DFT results

rhombohedral Pb₂ZrTiO₆ (R3m, no. 160), point defect Fe_Pb, Wyckoff 3a site, 9-fold coordinated by O, mean neighbour distance 2.77 Å / DD-RSH-CAM / distance between Fe and its nearest neighbor O in the -1 charge state 2.00 Å / displacement of Fe from the lattice site in charge state -1 1.19 Å / distance between Fe and its nearest neighbor O in the -2 charge state 2.01 Å / displacement of Fe from the lattice site in charge state -2 1.20 Å